Calculations on cubic TiAl<sub>3</sub> with GGA-PBEsol (remark: without LO-TO splitting) yield a highest Γ-point phonon frequency of 353 cm^-1.